First-principles data

HSE run on α-Al2O3 (R-3c), Hf on Al's site next to Y on Al's site, charge 0, spin 1/2, about C3 symmetry, nucleus: Y with 6 O at 2.09 to 2.28 Å, part of the defect, 2.82 Å from the atom with the most spin finished: site spin magnetisation (Voronoi-cell integration) = 0.158 electrons, atomic s spin population ρs (PAW sphere) = 0.006 electrons, p-projected spin magnetization within the atom's PAW sphere = 0.010 electrons, integrated d spin density inside the atomic PAW sphere = 0.173 electrons, f-projected spin magnetization within the atom's PAW sphere = 0.015 electrons
r²SCAN on HSE06 geometries run on HfO2 (Pca2_1, #29), (F(O)–Sc(Hf)) defect complex, charge +1, spin 1/2, on the O site with 3 Hf at a mean 2.10 Å, about C1 symmetry, nucleus: F with 1 Sc at 2.15 Å, 2 Hf at 2.24 to 2.26 Å and 1 O at 2.47 Å, part of the defect, 2.96 Å from the atom with the most spin (remark: a lower, rearranged state exists; the electron may be partly the host's own) finished: site spin magnetisation (Voronoi-cell integration) = -0.001 electrons
r²SCAN on HSE06 geometries run on HfZrO4 (Pc, #7), (N(O)–Sc(Hf)) defect complex, polar orthorhombic phase, Hf and Zr in alternate (001) planes, charge +1, spin 1/2, on the O site with 2 Hf and 1 Zr at a mean 2.11 Å, about C1 symmetry, nucleus: Hf with 7 O at 2.08 to 2.29 Å, 3.1 Å from the atom with the most spin finished: site spin magnetisation (Voronoi-cell integration) = 0.009 electrons
PBEsol on HSE06 geometries run on zincblende SiC, (B(C)–B(Si)) defect complex, 3C polytype, charge -1, spin 1/2, about C3v symmetry, nucleus: Si with 4 C at 1.88 to 1.89 Å, 4.79 Å from the atom with the most spin, mean of 3 alike finished: site spin magnetisation (Voronoi-cell integration) = 0.003 electrons
r²SCAN on HSE06 geometries run on hafnon (HfSiO4), (Al(Si)–V(O)) defect complex, charge 0, spin 1/2, about Cs symmetry, nucleus: Hf with 7 O at 2.06 to 2.21 Å, 3.05 Å from the atom with the most spin finished: site spin magnetisation (Voronoi-cell integration) = 0.088 electrons
r²SCAN on HSE06 geometries run on cubic Y2O3 (Ia-3), Si on Y's site next to a vacancy of O, charge +2, spin 1/2, on the Y site with 6 O at a mean 2.28 Å, about C1 symmetry, nucleus: Si with 4 O at 1.68 to 1.69 Å, part of the defect, 3.74 Å from the atom with the most spin finished: site spin magnetisation (Voronoi-cell integration) = 0.009 electrons
r²SCAN on HSE06 geometries run on alpha-quartz SiO2, Pb(Si), charge -1, spin 1/2, about C1 symmetry, nucleus: O with 1 Si at 1.58 Å and 1 Pb at 2.13 Å, 2.13 Å from the atom with the most spin finished: site spin magnetisation (Voronoi-cell integration) = 0.187 electrons
r²SCAN on HSE06 geometries run on baddeleyite (ZrO2), Pd(Zr), charge +2, spin 1, about C1 symmetry, nucleus: O with 3 Zr at 2.06 to 2.14 Å, 4.75 Å from the atom with the most spin (remark: a lower, rearranged state exists) finished: site spin magnetisation (Voronoi-cell integration) = 0.082 electrons